Computed values

SOGGA11 predicts that ErPPt (space group #216) has a density of states within about 0.2 eV of the Fermi level of 2.468 states/eV per atom, a mean Fermi velocity of 0.585 10⁵ m/s, a spin polarisation near the Fermi level of -93.05 %, an elastic constant C11 of 145.4 GPa, an elastic constant C12 of 76.65 GPa and an elastic constant C44 of -14.90 GPa.
PBEsol predicts that BiInSbTe (space group #2) has a density of 7.786 g/cm³, a mean distance to the nearest neighbour of 2.958 Å, a lattice constant a of 4.350 Å, a lattice constant b of 7.024 Å, a lattice constant c of 9.068 Å and a mean distance from Sb to its 6 nearest neighbours of 3.115 Å.
AM05 gives MoSiV (space group #46) (remark: doubtful: it includes the strain energy of another functional's geometry) a formation energy of -0.46 eV per atom.
r²SCAN+D3(BJ) predicts that Cl₆MgSn (space group #148) has a formation energy of -1.53 eV per atom.